{"compound": "Mg0.378Zn0.622Te", "space_group": "F-43m, cubic", "system": "randomly substituted solid solution", "method": "r²SCAN+rVV10", "ΔHf [eV per atom]": -0.70}